When V in place of Nb at the 180° domain wall on (11-20) in R3c LiNbO3 (the Y wall, charge 0, defect at (0.5, 0.5, 0.5) of the non-polar parent's rhombohedral cell, one defect per 82 Å² of wall) is calculated with LDA on r2SCAN+rVV10 geometries (remark: not checked against measurements), the barrier for the wall to step through the defect (easier direction) is 0.209 eV, the barrier for the wall to step through the defect (harder direction) is 0.209 eV, the highest overall climb for the wall to pass the defect (easier direction) is 0.317 eV, the highest overall climb for the wall to pass the defect (harder direction) is 0.319 eV and the barrier for the same area of wall without the defect is 0.141 eV.
When Ge–O bond cleavage in Ge(GeH₃)₃–OH (germanium cluster model) by H₃PO₄ in aqueous solution (3 additional explicit H₂O, etchant at 1 mol L⁻¹, associative reaction path) is calculated with LC-ωPBE-D3(BJ)/SMD//B3LYP-D4 (remark: this method missed its lab check), the Gibbs energy of the reactant complex relative to the separated reactants (25 °C) is 12.0 kJ/mol, the Gibbs energy of the intermediate relative to the separated reactants (adduct, 25 °C) is 23.1 kJ/mol, the Gibbs energy of the second transition state relative to the separated reactants (Ge-O breaks, 25 °C) is 27.0 kJ/mol and the Gibbs energy of the product complex relative to the separated reactants (25 °C) is -7.8 kJ/mol.